compound & space group & method & remark & result \\
\hline
SnGe4Se4Te & R3m & PBEsol & doubtful: the gap is so narrow that the bands may be inverted & harmonic average of the effective mass of holes over crystal directions 0.186 m₀ \\
ordered Rb₀.₅K₀.₅AgTe & P3̄m1 & WC & - & harmonic average of the effective mass of holes over crystal directions 0.123 m₀ \\
CuH₂Rb & Fd3̄m & r2SCAN & - & harmonic average of the effective mass of holes over crystal directions 0.758 m₀; VRH shear modulus G 25.68 GPa; Hill-averaged Young's modulus 63.61 GPa; Poisson's ratio (Voigt–Reuss–Hill average) 0.239; isotropic aggregate V_P 4.176 km s⁻¹; isotropic aggregate V_S 2.447 km s⁻¹ \\
BaCdPbSrTe₄ & P1̄ & PBEsol & doubtful & harmonic average of the effective mass of holes over crystal directions 0.506 m₀ \\